Simulation summary

| compound | symmetry | system | functional | calculated lowest direct bandgap [eV] |
|---|---|---|---|---|
| Mg₂Be₃STe₄ | R3m | - | hybrid DFT (HSE06) | 2.119 |
| InAlPSb | Pmm2 | 6 GPa | HSE03 | 0.879 |